Simulation summary

When a near-interface V_Si at the polar faces of 4H-SiC under nitrided SiO2 (3.8 Å into the 4H-SiC from interface 2, the C face, (000-1), of 4H-SiC against nitrided SiO2, at a site bonded to 4 C) is calculated with HSE06 (remark: one site in one model; this method missed its lab check), the vertical level above valence band of 4H-SiC (charge -1 to -2) is 2.79 eV, the relaxation energy after the vertical transition (charge -1 to -2) is 0.37 eV, the vertical level above valence band of 4H-SiC (charge -2 to -1) is 2.05 eV, the relaxation energy after the vertical transition (charge -2 to -1) is 0.37 eV and the mass-weighted displacement ΔQ between the charge states (-1/-2) is 1.0 amu^½ Å.